Formula & Space group & Case & Method & Remark & Result \\
\hline
TaAl$_{3}$ & I4/mmm, no. 139 & D022 structure, in tension along [001], other stresses relaxed & r2SCAN meta-GGA & - & bond distance r_Ta–Al (bond with the largest elongation, ε$_{tensile}$ = 0%) 2.861 Å; bond distance r_Ta–Al (bond with the largest elongation, ε$_{tensile}$ = 1%) 2.875 Å; bond distance r_Ta–Al (bond with the largest elongation, ε$_{tensile}$ = 2.5%) 2.896 Å; bond distance r_Ta–Al (bond with the largest elongation, ε$_{tensile}$ = 5%) 2.932 Å; bond distance r_Ta–Al (bond with the largest elongation, ε$_{tensile}$ = 7.5%) 2.970 Å; bond distance r_Ta–Al (bond with the largest elongation, ε$_{tensile}$ = 10%) 3.009 Å \\
amorphous ternary oxide containing indium and zinc in a mole ratio of 1 to 5 & - & Zn atom (bonded to 4 O at 1.93 to 2.02 Å), non-defective cell, melt-quench realization 2 & r2SCAN meta-GGA & such values missed their lab check; a learned potential made the glass & ⁶⁷Zn NQCC (C_Q) -19.1 MHz; electric field gradient asymmetry parameter 0.86 \\
δ-Ni$_{5}$Ga$_{3}$ & - & top-surface normal (100), J in the surface plane, J ⊥ [001], single crystal, p = 0, b > a setting & r2SCAN + a Boltzmann size-effect model & not checked against measurements; its bulk resistivity comes from a calculation that missed its lab check & thin-film resistivity at 295 K and 5 nm thickness 37.4 micro-ohm cm; thin-film resistivity at 295 K and 10 nm thickness 27.6 micro-ohm cm; thin-film resistivity at 295 K and 20 nm thickness 22.0 micro-ohm cm \\
vapor-phase elimination of atomic Br from POBr$_{2}$ to give POBr & - & - & CCSD(T)//ωB97X-D3(BJ) & not checked against measurements & BDE at 0 K 0.97 eV \\
amorphous ternary oxide containing indium and gallium in a mole ratio of 1 to 1 & - & O atom (bonded to 3 In and 1 Ga; 3.53 Å from the defect) at interstitial H (charge -1; as a hydroxyl; nearest metals Ga at 2.4 Å, In at 2.6 Å, Ga at 2.9 Å, Ga at 3.0 Å and Ga at 3.1 Å) & r2SCAN meta-GGA & such values missed their lab check; a learned potential made the glass; metals trap two of the electrons, and in HSE06 such forms are almost never as stable as charge +1; includes a lasting rearrangement of the glass & ¹⁷O quadrupolar coupling constant C_Q 2.80 MHz; electric field gradient asymmetry parameter 0.45 \\
[SbF(OH)$_{4}$]2- (solvent: water) & - & spin singlet, distorted square-pyramidal coordination & ωB97M-V/SMD//B3LYP-D4 with no outer waters & - & Sb IAO atomic charge 1.50 e; intrinsic atomic orbital (IAO) partial charge of the F ligand -0.81 e; average IAO charge per hydroxide ligand -0.67 e; IAO charge on the most positive H 0.372 e \\
W_3 on clean TiN(100) & - & lowest-energy structure lying parallel to the surface & r2SCAN+rVV10 & - & shortest W-W distance in the cluster 2.36 Å; shortest interatomic distance to N in the surface 1.97 Å; q$_{B}$(cluster) 0.12 e; net spin magnetization of the cluster by Hirshfeld partitioning 1.6 Bohr magnetons; E$_{adh}$, frozen free-cluster reference (positive = bound) 8.40 eV \\
gaseous Zn(NMe2)2 & - & name: bis(dimethylamido)zinc & binary-encounter-Bethe (BEB) theory on Hartree-Fock orbitals with an ωB97M-V threshold & not checked against measurements & peak value of the total electron ionisation cross-section Q$_{ion}$ 18.9 Å²; electron ionization (EI) cross-section peak energy 78 eV \\
Mo(C6H6)2 adsorbed on dried amorphous SiO2, with strained, exposed Si and 1.4 free OH per nm² & - & coverage 0.69 per nm², intact & r2SCAN+rVV10 & one small patch, and a learned potential made the glass; the surface is metastable, as it has a lower form & Bader net charge on the adsorbed molecule or its fragments 0.58 e; adsorbate-induced shift of the vacuum level -1.57 eV \\
w-AlN with 12.5% Zr and 4.17% compensating vacancies on the cation sublattice & - & single-domain, fully relaxed Al$_{40}$Zr$_{6}$N$_{48}$ supercell, one special quasi-random structure & r2SCAN+rVV10 & not checked against measurements & 33 component of the piezoelectric stress tensor e 2.32 C/m2; 31 component of the piezoelectric stress tensor e -0.57 C/m2; 15 component of the piezoelectric stress tensor e -0.26 C/m2; e31,f -1.53 C/m2 \\
tetragonal (P42/nmc) Hf$_{0.5}$Zr$_{0.5}$O$_{2}$ doped with Al on 6.25% of the cation sites, with compensating vacancies on 1.56% and uncompensated vacancies on 1.56% of the O sites & - & cell and ions relaxed to zero stress, single Hf$_{15}$Zr$_{15}$Al$_{2}$O$_{62}$ SQS cell & r2SCAN+rVV10 & - & effective coordination number of O 3.1; average bond length l$_{av}$ of O 2.105 Å \\
AlN(0001) with 3/4 ML NH$_{2}$ and 1/4 ML NH$_{3}$ on the top-layer Al atoms & - & butanal adsorbed, cell footprint 1.00 nm², gas pressure set to 10 Pa & transition-state theory on r2SCAN+rVV10 & not checked against measurements; a lower, reacted state exists; the polar slab has an unscreened field & log₁₀ of the equilibrium fractional surface coverage of the undissociated molecule at 250 °C, reactions excluded -8.2 \\
fluorinated wurtzite ZnO(10$\bar{1}$0) with 11.9 F/nm² & - & ligand transfer F* + B(CH3)3 → CH3* + BF(CH3)2, which hands CH3 to a top Zn atom (originally bonded to 4 F and 1 O), 1.34 nm² surface cell & transition-state theory on HSE06-D3(BJ)//r2SCAN+rVV10 & r2SCAN+rVV10 missed its lab check on barriers; the surface is metastable, as it has a lower form & base-10 logarithm of the forward rate constant in s⁻¹ at 150 °C, with the adsorbed state as the initial state 5.5; base-10 logarithm of the forward rate constant in s⁻¹ at 250 °C, with the adsorbed state as the initial state 7.0; base-10 logarithm of the forward rate constant in s⁻¹ at 350 °C, with the adsorbed state as the initial state 7.9 \\
neutral Ga atom interacting with a neutral As atom in vacuum & - & collision treated classically, repulsive wall only, lowest state found, as a function of relative translational energy & scalar-relativistic MP2 & not checked against measurements & momentum-transfer cross section at 100 eV 3.67 Å²; momentum-transfer cross section at 300 eV 2.34 Å² \\
gaseous AlBr & - & name: aluminium monobromide & ωB97M-V without VV10//ωB97X-D3(BJ) & - & μ 1.96 D \\
amorphous-phase InGaZnO$_{4}$ & - & O atom (bonded to 1 In, 1 Ga and 1 Zn; 3.69 Å from the defect) at interstitial H (charge +1; as a hydroxyl; nearest metals Zn at 2.2 Å, Ga at 2.3 Å, In at 2.4 Å, In at 2.6 Å and Zn at 2.7 Å) & HSE06 on r2SCAN geometries & such values missed their lab check; a learned potential made the glass & ¹⁷O quadrupolar coupling constant C_Q 6.21 MHz \\
ZrCo$_{2}$Si$_{2}$ & I4/mmm, no. 139 & - & DFT (PBEsol) & - & cell length a 3.7042 Å; unit-cell edge length c 9.5801 Å \\
neutral Na atom interacting with a neutral W atom in vacuum & - & lowest state found, referenced to the free atoms & scalar-relativistic Hartree-Fock & not checked against measurements & interaction energy ΔE$_{int}$ at 0.25 Å 7765.0 eV; interaction energy ΔE$_{int}$ at 0.3 Å 4953.3 eV; interaction energy ΔE$_{int}$ at 0.35 Å 3291.3 eV; interaction energy ΔE$_{int}$ at 0.4 Å 2281.1 eV; interaction energy ΔE$_{int}$ at 0.45 Å 1630.8 eV; interaction energy ΔE$_{int}$ at 0.5 Å 1186.9 eV \\
InP & - & Zr substituting for In, +1 charge state, 1 × 10²⁰ defects per cm³, excluding phonon scattering by free carriers & r2SCAN + T-matrix and Boltzmann transport & this method missed its lab check on dopants that give free carriers; the defect's scattering is probably a little low & mean phonon-defect scattering rate τ⁻¹ at 0.5 THz from the force-constant perturbation V$_{K}$ alone 0.061 ns⁻¹; mean phonon-defect scattering rate τ⁻¹ at 1 THz from the force-constant perturbation V$_{K}$ alone 1.5 ns⁻¹; mean phonon-defect scattering rate τ⁻¹ at 1.5 THz from the force-constant perturbation V$_{K}$ alone 13 ns⁻¹; mean phonon-defect scattering rate τ⁻¹ at 2 THz from the force-constant perturbation V$_{K}$ alone 31 ns⁻¹; mean phonon-defect scattering rate τ⁻¹ at 3 THz from the force-constant perturbation V$_{K}$ alone 16 ns⁻¹ \\
gas-phase reaction MoOCl → MoCl + O & - & - & a collision-limit estimate on ωB97M(2)//PBE0-D3(BJ) with Lindemann falloff & not checked against measurements & log10 of the upper limit to the rate constant in s⁻¹ at 300 °C in 100 Pa of N$_{2}$ -47.3 \\
gaseous RuH(PF3)3 & - & name: hydridotris(trifluorophosphine)ruthenium & binary-encounter-Bethe (BEB) theory on Hartree-Fock orbitals with an ωB97M-V threshold & not checked against measurements; Hartree-Fock's electronic state may differ from DFT's & peak value of the total electron ionisation cross-section Q$_{ion}$ 19.5 Å²; electron ionization (EI) cross-section peak energy 108 eV \\
oxygen vacancy in TiN(001)/m-HfO$_{2}$(010)/TiN(001) stack with 3.7 extra O atoms per nm² & - & N = 9.4×10¹³ cm⁻², m-HfO$_{2}$ site coordinated to 3 Hf, 6.7 Å from the electrode's outermost plane at interface 2 & LAK & one site in one model; includes a wider rearrangement of the stack; a lone defect's would differ; not checked against measurements & E$_{f}$(E$_{F}$,electrode) relative to molecular O$_{2}$ 5.95 eV; E$_{scav}$ of this O onto an interior N site of the electrode, that N pushed towards or into the interface (negative = favourable) 7.22 eV; O scavenging energy with this site's O substituting at an already empty N site in the electrode (negative = energy gain) 1.77 eV; ΔE$_{seg}$ of O from this site to the nearer interface (negative = favourable) 3.67 eV \\
Al-doped antipolar orthorhombic Pbca HfO$_{2}$ with 6.25% Al on the cation sites and 1.56% charge-compensating O vacancies on the O sites & - & epitaxially strained to the (001) plane of the polar phase at 0% biaxial strain, in its own lowest-energy orientation, single Hf$_{30}$Al$_{2}$O$_{63}$ SQS & r2SCAN+rVV10 & not checked against measurements & smallest pseudocubic lattice constant 4.976 Å; second-longest pseudocubic lattice parameter 4.998 Å; largest of the three pseudocubic cell lengths 5.223 Å \\
one Re atom on free-standing monolayer h-BN with a single N vacancy & - & - & r2SCAN+rVV10 & this method missed its lab check; a second code binds it more weakly & E$_{ads}$ at the most favorable site, referenced to the isolated atom, positive for binding 5.55 eV; energy at the top of the pass-through barrier, relative to the atom far from the sheet -1.82 eV \\
reaction Ru(PhEt)(chd)* → Ru(cyclo[CH2CHCHCHCHCH])(PhEt)* + H* on Ru(0001) precovered with 7.5 O per nm² & - & 1.59 nm² cell, PhEt: ethylbenzene, chd: 1,3-cyclohexadiene & harmonic transition-state theory on RPBE//rev-vdW-DF2 & any barrier to entering the layer is left out; may be too fast, as any rise to the separated fragments isn't counted & log10 of the reactive sticking coefficient at 300 °C, neglecting site blocking by the layer -13.8 \\
La interstitial in hydrogenated amorphous silicon carbonitride (a-SiCN:H, 39 at.% H) & - & ground-state site in each structural model, averaged over models & DD-PBE0 on r2SCAN geometries & not checked against measurements; the glass is a bond-switching model & (+3/+1) CTL above the VBM 1.62 eV; (+1/0) CTL above the VBM 3.89 eV \\
gas-phase elimination of an atomic fluorine anion from RuO$_{2}$F$_{2}$⁻ to leave RuO$_{2}$F & - & - & ωB97M-V//ωB97X-D3(BJ) & not checked against measurements & dissociation energy at 0 K 3.29 eV \\
the aqueous reaction H2O2 + Ge(OH)(GeH3)(SiH3)2 → H2O + Ge(OH)(GeH3)(SiH3)(OSiH3) & - & undissociated molecules at 1 mol/L in pure water, no explicit solvent & LC-ωPBE-D3(BJ)/SMD//B3LYP-D4 & checked against only a few measurements & reaction free energy at 25 °C -436.0 kJ mol⁻¹ \\
Pd/GaS monolayer with one upper-face S monovacancy (one Pd atom, no substrate) & - & at the transition state for crossing the sheet & r2SCAN+rVV10 & - & height above the mid-plane of the sheet -1.18 Å; Bader partial charge of palladium -0.14 e; local magnetic moment on the Pd atom from Hirshfeld partitioning 0.00 Bohr magnetons; total magnetic moment 0 Bohr magnetons; minimum Pd–Ga separation 2.34 Å; minimum Pd–S separation 2.45 Å \\
the gas-phase dissociative ionization e⁻ + SiF3(NiPr2) → SiF2(NiPr2) + F⁺ + 2 e⁻ & - & - & PBE0-D3(BJ)//ωB97X-D3(BJ) & not checked against measurements & minimum energy thermochemically required for the reaction at 0 K 24.16 eV \\
BF$_{3}$ adsorption on Si(100)-2×1 with a single Cl on each atom of every dimer & - & molecularly adsorbed at 0.85 per nm² & RPBE-D3//r2SCAN+rVV10 & not checked against measurements & binding energy to the surface (negative if bound) -0.11 eV \\
the gas-phase reaction ScCp2F → ScCp2 + F & - & - & ωB97M(2)//PBE0-D3(BJ) & not checked against measurements & BDE at 298 K 627.6 kJ mol⁻¹ \\